## amorphous SiO2 with 4.1 Si-CH3 per nm², recoil ejection of O from the surface, kick along the outward normal to the O atom, which has 2 O-Si bonds to the surface and lies 1.86 Å below the highest atom, 1.45 nm² cell at 0 K
DFT (r2SCAN) results
remark: a learned potential made the glass
mean length of its O-Si bonds to the surface (before the kick): 1.63 Å
Bader charge on the kicked O atom before the kick: -1.61 e
mean partial charge from Bader analysis on the silicon attached to it before momentum transfer: 3.16 e

## CHCHCHCC adsorbed on the Mo (111) facet
rev-vdW-DF2 results
closest C(ads)–Mo(surf) contact: 2.12 angstrom
length of the longest C-C bond within the adsorbed species: 1.45 angstrom
maximum C-H bond length within the adsorbate: 1.12 angstrom

## reduced-density amorphous InGaZnO4 (ρ = 5.53 g cm⁻³), O atom (bonded to 1 In, 1 Ga and 1 Zn; 2.05 Å from the defect) at interstitial H (charge +1; as a hydroxyl; nearest metals Ga at 2.4 Å, In at 2.7 Å, Ga at 2.8 Å, Zn at 2.9 Å and In at 3.5 Å)
LAK on r2SCAN geometries results
remark: such values missed their lab check; a learned potential made the glass; the sign means little, as η is near 1
C_Q (e²qQ/h) of ¹⁷O: -3.72 MHz

## SiMe2(NMe2)2 adsorbed on bare α-Al2O3(0001), 0.73 intact molecules per nm²
r2SCAN+rVV10 results
remark: at best metastable, as a reacted form is lower in r2SCAN+rVV10
q_ads (Bader, net): 0.02 e
adsorption-induced change in vacuum level, ΔE_vac: -1.09 eV

## oxidation of the Ge–Si bond in the SiGe cluster model Ge(OH)3-SiH3 by H2O2 in aqueous solution, microsolvated by 3 additional H2O, c(etchant) = 1 mol/L, oxidation in multiple steps
ωB97M-V/SMD//B3LYP-D4 results
remark: this method missed its lab check; ωB97M-V's barriers for Ge and SiGe are far above those from measured etch rates
effective activation Gibbs energy at 25 °C (maximum rise above the lowest preceding minimum, reactants included): 97.3 kJ/mol
log10 of the Eyring rate constant per bond (s⁻¹) at 25 °C and 1 M etchant: -4.3

## perovskite-phase SrTiO3 with Zr occupying 1 of the Ti sites in 4 formula units, biaxially strained (110) film, ε = +2%, space group P1, pseudo-cubic frame with a ≤ b
r2SCAN+rVV10 results
remark: not checked against measurements; for one orientation of the dopants; omits the quantum motion that keeps real SrTiO3 non-polar; includes local shifts around the defects
mean Ti polar displacement ⟨ua⟩: 0.062 angstrom
b component of the average Ti polar displacement: 0.068 angstrom
average c-axis polar displacement of titanium atoms: 0.106 angstrom

## one Ni atom on free-standing monolayer 1T-HfSe2 with two Se vacancies, one in each face and as close as they can be, where it lands
r2SCAN+rVV10 results
atoms-in-molecules (AIM) charge on Ni: -0.74 e
nearest-neighbor Ni–Se distance: 2.37 angstrom
nearest-neighbor Ni–Hf distance: 2.50 angstrom

## cubic diamond (carbon), lithium interstitial
hybrid DFT (HSE06) results
minimum Li–C interatomic distance in charge state 0: 1.61 angstrom

## electron-impact dissociative attachment of MoOClI gas forming MoOCl and I⁻
ωB97M-V//ωB97X-D3(BJ) results
remark: not checked against measurements
0 K thermochemical limit for the reaction: 0.06 eV

## unsupported 8-cation-layer HfO2 (112) slab cleaved from the tetragonal P42/nmc phase, indexed in a 3.6 × 3.6 × 5.2 Å basis, double-sided H2O adsorption, 1 per side per 36 Å² cell
r2SCAN+rVV10 results
remark: this method missed its lab check; it may have no barrier to the lower form; only metastable
E_surf (mean of both faces, relative to the crystal and free H2O at 0 K): 0.90 J/m^2
adsorption energy per H2O relative to the bare film (negative if favorable): -2.687 eV

## 4-layer stack of H-MoTe2 in AbA BcB CbC BcB stacking, site letters run upward through the stack, cations lowercase and anions uppercase
optB86b-vdW results
remark: not checked against measurements
separation of the closest atomic planes of layers 1 and 2 (numbered bottom to top): 3.448 angstrom
separation of the closest atomic planes of layers 2 and 3 (numbered bottom to top): 3.411 angstrom
separation of the closest atomic planes of layers 3 and 4 (numbered bottom to top): 3.408 angstrom

## Si(100)-(2×1), with one NH2 and one H on each dimer, and every NH2 on the same side of the row, C atom (in C5H8O2; bonded to O and 2 C, and to Si of the surface) of reacted acetylacetone (enol) (inserted into a surface Si-Si bond), coverage 0.85 per nm²
r2SCAN+rVV10 results
remark: other products may be lower
C-O bond distance: 1.44 angstrom
minimum bond distance r_min(C–C): 1.51 angstrom
largest bond length d(C–C): 1.53 angstrom
adsorbate–surface C–Si bond length: 1.94 angstrom
vertical distance above the highest heavy atom of the adsorbate-free surface: 0.0 angstrom

## amorphous Si3N4 with surface densities of 4.3 NH2 and 4.3 NH per nm², reaction N-H* + PH2(tBu) → N-PH2* + isobutane (PH2(tBu) = (tert-butyl)phosphine), slab cell with a surface area of 1.16 nm²
r2SCAN+rVV10 results
remark: its edge-sharing tetrahedra may be unusually reactive; one patch of a glass that a learned potential made; the slab has a lower form
length of the new P-N bond in the product: 1.69 angstrom

## C-doped (10-12)[1-210] symmetric tilt GB in hcp Ru, 1 solute atom per 0.69 nm²
DFT (r2SCAN) results
remark: not checked against measurements
energy change on moving the solute from an interstitial site in bulk Ru to its most stable site on either fracture surface: -1.90 eV

## lone Co atom adsorbed on Ta(110) with both in-plane lattice constants expanded by 3%
DFT-PBEsol results
remark: not checked against measurements; functionals disagree on its spin
adatom migration barrier for hopping in the most favourable direction: 0.636 eV

## reaction Hf(NH3)CpCl2* → Hf(NH3)CpCl* + Cl* on Hf/N-terminated HfN(100)
rev-vdW-DF2 results
remark: the program warned about an electronic state
length of the breaking Hf-Cl bond in the transition state: 3.22 angstrom
magnitude of the imaginary frequency at the transition state in the rigid-slab approximation: 87 cm-1
q_ads(TS), net Bader charge: -0.90 e
change in forward activation energy on including zero-point energy: -0.08 eV

## gas-phase dissociative ionization e⁻ + Zn(SMe)2 → Zn(SMe) + SMe⁺ + 2 e⁻
ωB97M-V//ωB97X-D3(BJ) results
remark: not checked against measurements
0 K thermochemical limit for the reaction: 12.48 eV

## the gas-phase dissociative ionization e⁻ + MoCl4(OMe) → MoCl3(OMe) + Cl⁺ + 2 e⁻
PBE0-D3(BJ)//ωB97X-D3(BJ) results
remark: not checked against measurements
0 K thermochemical limit for the reaction: 15.35 eV

## the reaction TiF4* + AlH3* → AlH3F* + TiF3* on Al-terminated γ-TiAl(110)
rev-vdW-DF2 results
length of the breaking Ti-F bond in the transition state: 3.22 angstrom
F···Al distance in the TS geometry (bond making): 1.77 angstrom
magnitude of the imaginary frequency at the transition state in the rigid-slab approximation: 143 cm-1
q_ads(TS), net Bader charge: -3.02 e
change in forward activation energy on including zero-point energy: -0.05 eV

## aqueous cleavage of the Si-As bond of Si(OH)3-AsH2 (a cluster model of arsenic-doped silicon) by water, 3 additional explicit water molecules, pure water, associative mechanism
ωB97M-V/SMD//B3LYP-D4 results
remark: this method missed its lab check
electronic energy of the product complex relative to the isolated reactants: -112.2 kJ/mol

## Ga-doped m-ZrO2 (P21/c), 6.25 cat% Ga, with 1.56% compensating O vacancies, fully relaxed, single Zr30Ga2O63 SQS
r2SCAN+rVV10 results
remark: not checked against measurements
smallest pseudocubic lattice constant: 5.138 angstrom
middle pseudocubic lattice parameter: 5.183 angstrom
longest pseudocubic lattice constant: 5.318 angstrom

## shorted PbTiO3-based FeCAP (P4mm phase, (001) orientation) with Pt(001) electrodes, 17 cation planes thick, ending in PbO, fcc Pt strained to fit the film, abrupt single-domain model, with La in place of all the outermost cations at its top interface, polarized toward the top interface, planes counted from the interface that the polarization points away from
r2SCAN+rVV10 results
remark: not checked against measurements
cation ⟨q_Bader⟩ in cation layer 13: 1.44 e
cation ⟨q_Bader⟩ in cation layer 14: 2.31 e
cation ⟨q_Bader⟩ in cation layer 15: 1.43 e
cation ⟨q_Bader⟩ in cation layer 16: 2.28 e
cation ⟨q_Bader⟩ in cation layer 17: 1.90 e

## aqueous conversion of [Co(C6H5O2)(H2O)4]⁺ (octahedral, quartet, ligand bound by 1 phenolic O and 1 phenolic OH, protonated at coordinated phenolic O) to [Co(C6H5O2)(H2O)5]⁺ (octahedral, quartet, ligand bound by 1 phenolic O, protonated at phenolic O), balanced by liquid water; ligand, in any protonation state: catecholate
LC-ωPBE-D3(BJ)/SMD//B3LYP-D4 with no outer waters results
remark: not checked against measurements
ΔG° at 25 °C: 8.1 kJ/mol

## Sigma 17 (334)[1-10] symmetrical tilt GB in TiN with the NaCl structure
RPBE results
remark: not checked against measurements
γGB: 2.006 J/m^2

## Mo(CO)4 adsorbed on the (110) facet of Mo3Si with Si as the terminating layer
rev-vdW-DF2 results
remark: some starts fell apart, so it may be short-lived
total net Bader charge summed over the adsorbate atoms: -0.19 e
work function change upon adsorption at one adsorbate per 1.35 nm²: 0.48 eV
top harmonic vibrational frequency of the adsorbed species: 2004 cm-1

## amorphous InGaZnO_x (In/Ga/Zn molar ratio 5/1/6), O atom (neighbours Zn at 1.93 Å (which has 4 O), Zn at 1.94 Å (4 O), In at 2.17 Å (5 O), In at 2.44 Å (6 O); 2.37 Å from the defect) at interstitial H (charge 0; as H on metal; nearest metals Zn at 1.8 Å, Zn at 1.8 Å, In at 2.1 Å, Zn at 2.9 Å and In at 3.5 Å)
DFT (r2SCAN) results
remark: a learned potential made the glass; the structure isn't a minimum in HSE06; this form is never the stable one in HSE06
s-like net spin within the atom's PAW radius: 0.004 electrons
p-electron spin moment of the atom within its PAW sphere: 0.122 electrons

## GaN(10-10), with one F on each top Ga and one H on each top N, band of the N-H stretch of hydrogen-bonded NH bonded to three Ga (6 modes per cell), A_cell = 1.0 nm²
r2SCAN+rVV10 results
intensity-weighted band centre (harmonic): 3362 cm-1
harmonic frequency of the deuterated isotopologue (D replacing H): 2456 cm-1

## the gas-phase dissociation GaH2(NMe3) → GaH2 + NMe3
r2SCAN-D4//ωB97X-D3(BJ) results
remark: not checked against measurements
0 K bond dissociation energy: 0.98 eV

## isolated system of one neutral fluorine atom and one neutral indium atom, classical trajectories on the repulsive branch of the lowest potential curve found, at the stated c.m. energy
scalar-relativistic ωB97M-V results
remark: not checked against measurements
cross section for momentum transfer at an energy of 100 eV: 3.20 Å²
cross section for momentum transfer at an energy of 300 eV: 1.88 Å²
cross section for momentum transfer at an energy of 1000 eV: 0.933 Å²
cross section for momentum transfer at an energy of 3000 eV: 0.433 Å²

## gaseous MoBr2(CO), name: dibromo(carbonyl)molybdenum
binary-encounter-Bethe (BEB) theory on Hartree-Fock orbitals with an ωB97M-V threshold results
remark: not checked against measurements; Hartree-Fock's electronic state may differ from DFT's
total cross section for ionization by electron impact at 70 eV: 15.1 Å²
total cross section for ionization by electron impact at 100 eV: 14.5 Å²
total cross section for ionization by electron impact at 200 eV: 11.3 Å²
total cross section for ionization by electron impact at 500 eV: 6.58 Å²
total cross section for ionization by electron impact at 1000 eV: 3.98 Å²

## isolated TiO2(101) slab of 4 cation layers cleaved from bulk anatase (I41/amd), 2×1 supercell, 2 NH3 adsorbed on each surface per 39 Å² cell
r2SCAN+rVV10 results
remark: not checked against measurements
mean surface M–(μ_1-NH3) distance: 2.33 angstrom
average Bader charge of surface NH3 bonded to 1 cation: 0.06 e
mean surface M–(μ_2-O) bond distance: 1.88 angstrom
mean net Bader charge of surface O coordinated to 2 metal atoms: -1.13 e
mean surface M–(μ_3-O) bond distance: 1.97 angstrom
mean net Bader charge of surface O coordinated to 3 metal atoms: -1.20 e

## an adlayer of C2H5 on Al-terminated Al3Ta(110), 1.4 nm² cell
rev-vdW-DF2 results
Φ(θ = 6.5 nm⁻²): 4.34 eV
Φ(θ = 7.2 nm⁻²): 4.33 eV